Calculated properties

optB88-vdW gives a neutral Al-on-Ru antisite in Al₃Ni₂Ru (P-3m1, No. 164) (36-atom simulation cell) a density of states within about 0.4 eV of the Fermi energy of 0.462 states/eV per atom.
BEEF-vdW predicts that a neutral Ga-on-Cu antisite in CuGa₂Te₄ (P-42m, No. 111) (28-atom simulation cell) has a density of states within about 0.4 eV of the Fermi energy of 0.352 states/eV per atom.
HSE06+D3(BJ) predicts that Pt₂Se₅Ta₂Te₃ (P3m1, No. 156) has a density of states within about 0.4 eV of the Fermi energy of 0.325 states/eV per atom.
HSE06 predicts that Sc2Pd4ZnIn (R-3m) has a density of states within about 0.4 eV of the Fermi energy of 0.417 states/eV per atom.
r²SCAN predicts that Ge on the Sn site (4-fold site) in Mg₂Sn₂Sr (Cmme, No. 67) (site fraction 1/12) has a density of states within about 0.4 eV of the Fermi energy of 0.205 states/eV per atom.
HSE12s gives NbP₄Ta₃ (Pmm2, No. 25) a density of states within about 0.4 eV of the Fermi energy of 0.124 states/eV per atom.
HSE06 predicts that WPt12 (Im-3) has a density of states within about 0.4 eV of the Fermi energy of 0.756 states/eV per atom.
HSE06 predicts that a neutral Ir vacancy defect in Al₃Hf₂Ir (R-3m, No. 166) (24-atom simulation cell) has a density of states within about 0.4 eV of the Fermi energy of 0.483 states/eV per atom.
GGA-PBEsol gives As on the P site (4-fold site) in CuP₂U (I4/mmm, No. 139) (dopant: As, 12.5%) a density of states within about 0.4 eV of the Fermi energy of 1.345 states/eV per atom, a spin polarization P close to the Fermi level of 56.28 %, a M_tot per cell of 6.477 μB and a largest on-site spin moment of 1.374 μB.
TM gives a neutral In vacancy in Mg6ZnIn2 (P-62m) (27-atom cell) a density of states within about 0.4 eV of the Fermi energy of 0.389 states/eV per atom.
GGA-PBEsol predicts that Ni substituting for Ga in rock-salt GaTe (Fm-3m) (1 in 16) has a density of states within about 0.4 eV of the Fermi energy of 0.399 states/eV per atom.
r²SCAN predicts that a neutral Ir vacancy in Ru4Ir (R-3m) (35-atom cell) has a density of states within about 0.4 eV of the Fermi energy of 1.020 states/eV per atom.
GGA-PBEsol gives Pt substituting for Pd (next to 4 Ag and 8 Pd) in Pd6AuAg (P4/mmm) (1 in 24) a density of states within about 0.4 eV of the Fermi energy of 1.158 states/eV per atom.
HSE06 gives a neutral In vacancy defect (next to 1 As, 2 In and 3 Sb) in AsIn₃Sb₂ (P1, No. 1) (36-atom simulation cell) a density of states within about 0.4 eV of the Fermi energy of 0.335 states/eV per atom.
r²SCAN predicts that Ti on the Hf site in C₂HfTa (R-3m, No. 166) (site fraction 1/7) has a density of states within about 0.4 eV of the Fermi energy of 0.263 states/eV per atom.
HSE06 predicts that Fe₂Ge₃Sc₄Si (Cm, No. 8) has a density of states within about 0.4 eV of the Fermi energy of 0.397 states/eV per atom, a spin polarization P close to the Fermi level of 24.52 % and a largest on-site spin moment of 2.745 μB.
HSE12s predicts that As₃Sb₃Sc₁₀ (P-62m, No. 189) has a density of states within about 0.4 eV of the Fermi energy of 0.622 states/eV per atom.
r²SCAN predicts that AlAu₂BaSn (Cmme, No. 67) has a density of states within about 0.4 eV of the Fermi energy of 0.438 states/eV per atom.
r²SCAN gives Zr on the Hf site (14-fold site) in Ga₂Hf₆Ni (P-62m, No. 189) (dopant: Zr, 5.56%) a density of states within about 0.4 eV of the Fermi energy of 0.908 states/eV per atom.
r²SCAN predicts that a neutral Ga vacancy defect in BaCa₂Ga₂Zn₂ (R-3m, No. 166) (28-atom simulation cell) (remark: doubtful: the average over energy may be far from the value at the Fermi level itself, and can even change the other way) has a density of states within about 0.4 eV of the Fermi energy of 0.447 states/eV per atom.
optB88-vdW gives I on the Se site (site 2 of 3) in SSe₃TaW (P-3m1, No. 164) (site fraction 1/18) a density of states within about 0.4 eV of the Fermi energy of 0.332 states/eV per atom.
HSE06 gives Ag on the Ni site in Al₄CoCuNi₂ (R-3m, No. 166) (site fraction 1/8) a density of states within about 0.4 eV of the Fermi energy of 0.278 states/eV per atom.
SOGGA gives Ta4Te5Se (Pm) a density of states within about 0.4 eV of the Fermi energy of 0.426 states/eV per atom.
HSE06 gives a neutral Ni vacancy defect (10-fold site) in Ni₉Ta₂Y (R-3m, No. 166) (36-atom simulation cell) a density of states within about 0.4 eV of the Fermi energy of 0.594 states/eV per atom.